Calculated properties

We ran GGA-PBE on N on the O site (NO) (next to 3 Al and 1 Ga) in β-AlGaO3 (8.33% N substitution) and found that its net spin moment of the cell is 1 μB and its largest spin moment on one atom is 0.455 μB.
We ran r²SCAN on a (100)-oriented surface of Cu6Ni (space group #12) (12.4 Å thin film) and found that its surface energy is 1.75 J/m2.
When CuAl3 (space group Pm-3m) is calculated with PET-OMat-S (machine-learned potential), the volume is 15.0 Å³/atom.
We ran RPBE on a (100)-oriented surface of ordered PdGe0.5Si0.5 (space group #4) (4.9 Å thin film) and found that its density of states within about 0.2 eV of the Fermi level is 0.271 states/eV per atom.